We ran PBEsol, from the Fermi surface on monoclinic Dy$_{3}$MgThS$_{7}$ (space group Cm, monoclinic) and found that its ⟨ħω_p⟩ is 1.71 eV. We ran r²SCAN, from the Fermi surface on tetragonal MgHfZr (space group I4mm, tetragonal) and found that its ⟨ħω_p⟩ is 3.13 eV. When Hf4CN3 (space group P4/mmm) is calculated with r²SCAN, from the Fermi surface, the ⟨ħω_p⟩ is 7.26 eV. When RuTa3Se8 (space group Imm2) is calculated with r²SCAN, from the Fermi surface, the ⟨ħω_p⟩ is 2.10 eV. We ran r²SCAN, from the Fermi surface on orthorhombic NiGe (space group Cmcm, orthorhombic) and found that its ⟨ħω_p⟩ is 6.02 eV. We ran r²SCAN, from the Fermi surface on orthorhombic AlGe$_{3}$O$_{8}$ (space group Immm, orthorhombic) and found that its ⟨ħω_p⟩ is 1.95 eV. When tetragonal CaN$_{2}$ (space group I4/mmm, tetragonal) is calculated with r²SCAN, from the Fermi surface, the ⟨ħω_p⟩ is 1.04 eV. When Bi3S4 (space group R-3m) is calculated with r²SCAN+D4, from the Fermi surface, the ⟨ħω_p⟩ is 2.93 eV. When cubic PtSi$_{2}$ (space group Fm$\bar{3}$m, cubic) is calculated with r²SCAN, from the Fermi surface, the ⟨ħω_p⟩ is 5.13 eV. We ran r²SCAN+D4, from the Fermi surface on rhombohedral YBi$_{2}$Se$_{4}$ (space group R$\bar{3}$m, rhombohedral) and found that its ⟨ħω_p⟩ is 2.39 eV. When tetragonal Hf$_{2}$CO (space group P4/mmm, tetragonal) is calculated with r²SCAN, from the Fermi surface, the ⟨ħω_p⟩ is 7.13 eV. When ScMoN2 (space group P63/mmc) is calculated with r²SCAN, from the Fermi surface, the ⟨ħω_p⟩ is 4.23 eV. When rhombohedral Sc$_{4}$Zr$_{5}$ (space group R$\bar{3}$m, rhombohedral) is calculated with r²SCAN, from the Fermi surface, the ⟨ħω_p⟩ is 2.78 eV. We ran r²SCAN, from the Fermi surface on Be8Si3 (space group Ibam) and found that its ⟨ħω_p⟩ is 6.09 eV. We ran r²SCAN+rVV10, from the Fermi surface on tetragonal HgCd$_{2}$ (space group I4/mmm, tetragonal) and found that its ⟨ħω_p⟩ is 8.02 eV. When tetragonal Ta$_{3}$ReC$_{2}$ (space group P4mm, tetragonal) is calculated with r²SCAN, from the Fermi surface, the ⟨ħω_p⟩ is 5.30 eV.